First-principles data

| Compound | Symmetry | Case | Method | Remark | Result |
|---|---|---|---|---|---|
| Ta | Im-3m | Y_Ta at the 1/2⟨111⟩ edge dislocation, b = 1/2⟨111⟩, line direction ⟨112⟩, slip plane (110), defect spacing of 8.0 Å along the line | r²SCAN on PBEsol geometries | this method missed its lab check | defect–dislocation interaction energy, with attraction counted as positive 1.24 eV |
| Si | Fd-3m | zirconium replacing silicon at the Shockley partial of 90° character, Burgers vector 1/6⟨112⟩, line along ⟨110⟩, glide plane (111), core structure: glide set, with the double-period reconstruction, one defect per 15.4 Å of line | DFT (r2SCAN) | this method missed its lab check | binding energy to the dislocation in charge state 0 (positive = attractive) 1.49 eV |
| GaN | P6_3mc | interstitial O atom at an edge-type threading dislocation (a-type), Burgers vector 1/3⟨11-20⟩, line along [0001], glide plane (1-100), core structure: 8 ring, one defect per 10.4 Å of line | dielectric-dependent r²SCAN hybrid on r²SCAN geometries | the same calculation in r2SCAN missed its lab check in Si; the clean core has a lower form, which was corrected for; the core shifts or is rebuilt, so it depends on the defects' spacing | binding energy to the dislocation in charge state 0 (positive = attractive) 4.70 eV |
| GaAs | F-43m | Zn on Ga's site at the As core of the Lomer edge dislocation, Burgers vector 1/2⟨110⟩, line along ⟨110⟩, glide plane (001), core structure: 5/7 ring, one defect per 16.0 Å of line | HSE06 on r²SCAN geometries | the same calculation in r2SCAN missed its lab check in Si; includes the potential of a charged line, which depends on the cell; the crystal between the cell's cores is strongly sheared | binding energy to the dislocation in charge state -1 (positive = attractive) 0.79 eV |
| C | Fd-3m | Ge on C's site at the perfect 60° dislocation, Burgers vector 1/2⟨110⟩, line along ⟨110⟩, glide plane (111), core structure: glide set, with a 5/7 ring and its core atoms paired along the line, one defect per 10.1 Å of line | HSE06 on r²SCAN geometries | the same calculation in r2SCAN missed its lab check in Si | binding energy to the dislocation in charge state 0 (positive = attractive) 4.97 eV |
| AlSb | F-43m | Cu substituting for Al at the Al core of a 30° Shockley partial, Burgers vector 1/6⟨112⟩, line along ⟨110⟩, glide plane (111), core structure: glide set, with its core atoms paired along the line, one defect per 17.5 Å of line | DFT (r2SCAN) | this method missed its lab check in Si | defect–dislocation binding energy at midgap E_F, q = 0 at the core and q = -2 in the bulk, positive for attraction 0.28 eV; binding energy to the dislocation in charge state +1 (positive = attractive) 1.24 eV; binding energy to the dislocation in charge state 0 (positive = attractive) 1.10 eV; binding energy to the dislocation in charge state -1 (positive = attractive) 0.19 eV; binding energy to the dislocation in charge state -2 (positive = attractive) -0.11 eV |
| BP | F-43m | nitrogen on the phosphorus sublattice at the B-core 30° Shockley partial dislocation, Burgers vector 1/6⟨112⟩, line along ⟨110⟩, glide plane (111), core structure: glide set, with its core atoms paired along the line, one defect per 12.8 Å of line | DFT (r2SCAN) | this method missed its lab check in Si | dislocation binding energy for a Fermi level 0.15 eV above the valence band maximum, positive if attractive 0.62 eV; dislocation binding energy for a Fermi level 1.15 eV above the valence band maximum, positive if attractive 0.62 eV |
| SiC | F-43m | S substituting for C at the C core of a 90° Shockley partial, Burgers vector 1/6⟨112⟩, line along ⟨110⟩, glide plane (111), core structure: glide set, with the double-period reconstruction, one defect per 12.3 Å of line | HSE06 on r²SCAN geometries | the same calculation in r2SCAN missed its lab check in Si | dislocation binding energy for a Fermi level 0.55 eV above the valence band maximum, positive if attractive 0.91 eV; dislocation binding energy for a Fermi level 2.23 eV above the valence band maximum, positive if attractive 2.14 eV |
| GaSb | F-43m | interstitial Be at the Ga core of the 30° Shockley partial, Burgers vector 1/6⟨112⟩, line along ⟨110⟩, glide plane (111), core structure: glide set, with its core atoms paired along the line, one defect per 17.3 Å of line | dielectric-dependent r²SCAN hybrid on r²SCAN geometries | the same calculation in r2SCAN missed its lab check in Si; an electronic state is unsure | binding energy to the dislocation in charge state 0 (positive = attractive) 0.77 eV |
| InP | F-43m | C substituting for In at the In core of a 30° Shockley partial, Burgers vector 1/6⟨112⟩, line along ⟨110⟩, glide plane (111), core structure: glide set, with its core atoms paired along the line, one defect per 16.7 Å of line | HSE06 on r²SCAN geometries | the same calculation in r2SCAN missed its lab check in Si | binding energy to the dislocation in charge state 0 (positive = attractive) 1.51 eV |
| AlN | P6_3mc | interstitial Na atom at an edge-type threading dislocation (a-type), Burgers vector 1/3⟨11-20⟩, line along [0001], glide plane (1-100), core structure: 4 ring, one defect per 10.0 Å of line | HSE06 on r²SCAN geometries | the same calculation in r2SCAN missed its lab check in Si; the clean core has a lower form, which was corrected for; the core shifts or is rebuilt, so it depends on the defects' spacing | binding energy to the dislocation in charge state +1 (positive = attractive) 3.46 eV; binding energy to the dislocation in charge state -1 (positive = attractive) 8.33 eV |
| Ge | Fd-3m | Na on an interstitial site at the Shockley partial with a 90° angle between Burgers vector and dislocation line, Burgers vector 1/6⟨112⟩, line along ⟨110⟩, glide plane (111), core structure: glide set, with the double-period reconstruction, one defect per 16.1 Å of line | HSE06 on r²SCAN geometries | the same calculation in r2SCAN missed its lab check in Si; an electronic state is unsure | binding energy to the dislocation in charge state +1 (positive = attractive) 1.04 eV |
| AlAs | F-43m | iron on the aluminum sublattice at the As-core 30° Shockley partial dislocation, Burgers vector 1/6⟨112⟩, line along ⟨110⟩, glide plane (111), core structure: glide set, with its core atoms paired along the line, one defect per 16.1 Å of line | HSE06 on r²SCAN geometries | the same calculation in r2SCAN missed its lab check in Si | binding energy to the dislocation in charge state 0 (positive = attractive) 0.06 eV |